DFT results

GGA-PBEsol gives KBiTi2O6 (potassium bismuth titanium oxide) (space group P4mm, tetragonal) an atomic volume of 12.4 A^3/atom.